1. Rb2Y2NpS6 (C2/m): r2SCAN+rVV10 electrons per atom (filled shells, Rb 4p) 6.0, band centre from the valence band top (filled shells, Rb 4p) -10.37 eV, electrons per atom (filled shells, Y 4d) 1.7, electrons per atom (filled shells, Np 6d) 2.3, electrons per atom (filled shells, Np 5f) 3.9, band centre from the valence band top (filled shells, Np 5f) -0.52 eV
2. Hf3O3N2 (Cm): r2SCAN meta-GGA electrons per atom (filled shells, Hf 5d) 1.8, band centre from the valence band top (filled shells, Hf 5d) -3.50 eV, electrons per atom (filled shells, O 2p) 4.9, band centre from the valence band top (filled shells, O 2p) -3.63 eV, electrons per atom (filled shells, N 2p) 4.2, band centre from the valence band top (filled shells, N 2p) -1.85 eV
3. CaCu9Sn2 (P4/mbm): r2SCAN meta-GGA electrons per atom (filled shells, Cu 3d) 9.8, band centre from the Fermi level (filled shells, Cu 3d) -3.01 eV, electrons per atom (filled shells, Sn 5s) 1.5, band centre from the Fermi level (filled shells, Sn 5s) -7.73 eV, electrons per atom (filled shells, Sn 5p) 3.4, band centre from the Fermi level (filled shells, Sn 5p) -3.51 eV
4. TiFeRhAl (F-43m): r2SCAN meta-GGA electrons per atom (filled shells, Al 3p) 2.4, band centre from the valence band top (filled shells, Al 3p) -3.49 eV